HSE06 on r²SCAN geometries run on amorphous 3:1:1 indium-gallium-zinc oxide, In atom (bonded to 6 O at 2.08 to 2.31 Å), defect-free, quenched sample 4 (remark: such values missed their lab check, which had only other elements; a learned potential made the glass) finished: ¹¹⁵In nuclear quadrupole coupling constant (C_Q) = 210 MHz